Calculated properties

formula  system  functional  remark  conduction band minimum below the vacuum level [eV]
Zr₂Se₃S  two-dimensional structure, biaxial strain ε∥ = -1.5%  DFT (PBEsol)  -  5.34
SnCd₅O₆  two-dimensional structure  DFT (PBE)  doubtful  3.52